Computed values

r²SCAN+rVV10 run on CuCrSe2 (copper chromium diselenide) in R3m, rhombohedral, at 5 GPa finished: magnetization M = 0.75 μ_B/atom
r²SCAN+SOC run on BaAuSi3 in I4mm finished: density of states N(E) averaged over approximately EF ± 0.2 eV = 0.226 states/eV per atom
PET-OMat-S (machine-learned potential) run on WNi3B4 in Cm, monoclinic finished: incompressibility = 262 GPa
evGW0@PBEsol run on ordered Hf0.75Zr0.25S2 in Pm, monoclinic finished: computed Eg = 1.94 eV
r²SCAN run on B19′ TiNi, +1% uniaxial strain along [100] finished: lowest zone-centre optic mode frequency (negative when imaginary) = 153.3 1/cm
r²SCAN+SOC run on ordered Zr0.5Ti0.5TaSi in I4mm, tetragonal (remark: doubtful: the cell and its end members may not have kept one structure) finished: mixing enthalpy with respect to I4/mmm ZrTaSi and I4/mmm TiTaSi = 16.67 meV atom⁻¹
r²SCAN run on InAl2P3 in P6_322, hexagonal finished: cell parameter a = 6.405 Å, unit-cell parameter c = 6.022 Å, mass density = 4.062 g/cm3, mean nearest-neighbour distance = 2.579 Å, smallest first-neighbour distance of aluminum = 2.545 Å, maximum first-shell Al–neighbour separation r_max = 2.647 Å
PET-OMAD-S (machine-learned potential) run on Ga2Al2BP5 in R3m finished: V/N = 18.5 Å3/atom
HSE run on Sr2Ca2Zn2P2BiSb in Cm, monoclinic (remark: without LO-TO splitting) finished: top zone-centre optical mode = 272 1/cm
TM run on AuRuHf2 in Fm-3m, cubic finished: computed Eg = 0.00 eV
HSE run on Mg3Zn2Ag3 in P-62m finished: density of states N(E) averaged over approximately EF ± 0.2 eV = 0.259 states/eV per atom
TPSS run on VNbGaCrO8 in Cm, monoclinic finished: maximum local spin moment = 2.747 μB
PET-OMat-S (machine-learned potential) run on Mn2BaP2 in P-3m1, trigonal finished: formation energy from the elements = -0.60 eV atom⁻¹
MACE-MPA-0 (machine-learned potential) run on ZrCo2P2 in I4/mmm finished: Voigt–Reuss–Hill shear modulus = 78.99 GPa, modulus of elasticity (Hill average) = 209.4 GPa, C11 = 335.0 GPa, C12 = 98.16 GPa, C13 = 150.2 GPa, C33 = 341.2 GPa
r²SCAN run on CoLaSi2 in Cmcm, orthorhombic finished: V/N = 18.0 Å3/atom
r²SCAN run on Ga2CuRh in I-4m2, tetragonal finished: density of states N(E) averaged over approximately EF ± 0.2 eV = 0.231 states/eV per atom, average band velocity magnitude at EF = 8.287 10⁵ m/s